DFT results

Calculations on aluminum gallium phosphide (AlGaP2) (P-4m2) with MS2 yield an alloy formation enthalpy from the F-43m parent compounds AlP and GaP of 0.619 meV per atom.